Computed values

r2SCAN+rVV10 predicts that K3Cu5Se5 in C2221 has a ρ<sub>calc</sub> of 3.86 g/cm3, an E<sub>compound</sub> − E<sub>competing</sub> phases of 117 meV atom⁻¹, an E<sub>coh</sub> of 3.41 eV per atom and a N(E<sub>F</sub>) of 0.25 per eV per atom.
HSE06+D3 predicts that Na4SrBi2 in R-3m has an average volume per atom of 28.7 Å³ per atom.
r2SCANh predicts that Hg5Zn7S12 in P21 (remark: without LO-TO splitting) has a highest Γ-point phonon frequency of 335 cm-1.
r²SCAN gives rhombohedral LiScTi<sub>2</sub>O<sub>6</sub> in R3, rhombohedral an average volume per atom of 10.5 Å³ per atom.
r²SCAN gives TaCrGe in P-62m a ρ<sub>calc</sub> of 11.11 g/cm3, an E<sub>compound</sub> − E<sub>competing</sub> phases of 12 meV atom⁻¹, an E<sub>coh</sub> of 5.32 eV per atom and a N(E<sub>F</sub>) of 0.59 per eV per atom.
r2SCAN+DMFT at 600 K with a fixed double counting, paramagnetic, from the conductivity under 0.5 eV predicts that cubic Ti<sub>16</sub>Co<sub>13</sub> in I-43m, cubic (double counting: fixed, kelvin: 600, wavelength: 250) has an effective plasma frequency ω<sub>p</sub> from the DMFT optical spectral weight below 0.5 eV of 3.48 eV.
HSE gives norbergite-type Al<sub>3</sub>BO<sub>6</sub> a magnetization M of 0.00 μ_B/atom.
Boltzmann equation in PET-MAD, on a structure that the potential relaxed and DFT didn't gives monoclinic MoGeAs in Cm, monoclinic (temperature: 300) an average lattice thermal conductivity at 300 K from the Boltzmann transport equation with a machine-learned potential of 12.34 W/mK, a highest principal lattice thermal conductivity at 300 K from the Peierls–Boltzmann equation with a machine-learned force field of 12.81 W/mK, a smallest eigenvalue of κ<sub>lat</sub> (ML potential, phonon BTE, T = 300 K) of 11.78 W/mK, a max-to-min anisotropy ratio of the phonon thermal conductivity at 300 K from BTE calculations with a machine-learned force field of 1.09, an isotopically pure mean κ<sub>L</sub> at 300 K (MLIP, BTE) of 13.14 W/mK and a mean frequency-normalised phonon linewidth at 300 K from MLIP-based Boltzmann transport of 0.50 %.
r²SCAN predicts that monoclinic Tl<sub>2</sub>PbBiIn<sub>3</sub>S<sub>8</sub> in C2/m, monoclinic has an average volume per atom of 25.2 Å³ per atom.
r2SCAN+rVV10 gives the (0001) surface plane of hexagonal PaOs<sub>3</sub>B in P6<sub>3</sub>/mmc, hexagonal a surface formation energy of 2.63 J/m2.
Boltzmann equation in r2SCAN, with Zr's mass set to 178.5 predicts that Li3Zr4Ni4In3Sn in R3m (temperature: 300, mass of: Zr, mass: 178.5) has an off-diagonal share of the phonon thermal conductivity at 300 K from r2SCAN Boltzmann transport with one atomic species assigned a different mass of 1.98 %, a Γ<sub>4ph</sub>/Γ<sub>total</sub> of heat-carrying phonons at 300 K (r2SCAN, BTE, mass of one element changed) of 4.6 %, a κ-weighted median phonon MFP at 300 K with mass substitution on one element (Boltzmann transport, r2SCAN meta-GGA) of 56.8 nm, a r2SCAN phonon thermal conductivity in the a direction at 300 K from Boltzmann transport theory with one element's mass artificially altered of 7.44 W/mK, a b-axis lattice thermal conductivity at 300 K (BTE, r2SCAN) with the atomic mass of one element changed of 7.44 W/mK and a c-axis lattice thermal conductivity at 300 K from the Boltzmann transport equation in r2SCAN with the atomic mass of one element altered of 7.90 W/mK.
r2SCAN+U gives tetragonal Cu<sub>2</sub>HgO<sub>4</sub> in I4<sub>1</sub>/a, tetragonal (spin-unpolarized) a ΔH<sub>f</sub> of -0.54 eV per atom.
r²SCAN gives tetragonal Hf<sub>3</sub>Zr<sub>3</sub>Cu<sub>2</sub>Au in I4mm, tetragonal a magnetization M of 0.00 μ_B/atom.
HSE06+D3 predicts that rhombohedral ordered Hg<sub>0.2</sub>Zn<sub>0.8</sub>Te in R3m, rhombohedral has a magnetization M of 0.00 μ_B/atom.
GGA-PBEsol predicts that Co2Be2Si in I4/mmm (remark: the magnetic order is undecided) has a magnetization M of 0.07 μ_B/atom.
strained cells' stresses (r2SCAN) gives cubic TaCoGe in F-43m, cubic (temperature: 300, bands: hse06, carriers: holes, doping: 19) a P-wave modulus M as provided to AMSET of 359 GPa.
r2SCAN, from the optical spectrum predicts that tetragonal In<sub>4</sub>S<sub>5</sub> in I4/m, tetragonal (wavelength: 633, thickness: 10) has an intraband plasma frequency of 3.88 eV.
r2SCAN, with independent particles predicts that tetragonal SrRhAl<sub>4</sub>Si<sub>2</sub> in P4/mmm, tetragonal (gap: HSE06) has a film thickness required to reach an optical density of 3 at 193 nm of 51 nm, a film n at 193 nm of 1.03 and an imaginary part of the film's refractive index at 193 nm of 2.22.
HSE gives monoclinic ordered CaGdTiTa<sub>0.75</sub>Nb<sub>0.25</sub>O<sub>7</sub> in P2/m, monoclinic a computed E<sub>gap</sub> of 4.51 eV.
HSE gives Bi2SnS4 in Pnma (wavelength: 193) a refractive index n at 193 nm from the HSE06 band structure of 1.41 and a Δn at 193 nm (HSE06 bands) of 0.543.
r2SCAN+rVV10 gives trigonal K<sub>2</sub>OsF<sub>6</sub> in P-3m1, trigonal a ΔH<sub>f</sub> of -2.54 eV per atom.
r2SCAN+rVV10 gives cubic ordered Mg<sub>0.125</sub>Cd<sub>0.875</sub>Te in F-43m, cubic a magnetization M of 0.00 μ_B/atom.
Meep, on r2SCAN+U with the gap of HSE06 predicts that hexagonal molybdenum trioxide in P6<sub>3</sub>cm, hexagonal has a wire-grid polarizer extinction ratio at 248 nm of 44.3 dB and a pass-axis transmittance of the wire grid at 248 nm of 32 %.
phonons at Γ and the response to a field (r2SCAN) predicts that Cu2O in Pn-3m (temperature: 600, bands: hse06, carriers: holes, doping: 21) has a static dielectric constant used in AMSET of 9.2 and an effective polar-mode energy E<sub>po</sub> of 51 meV.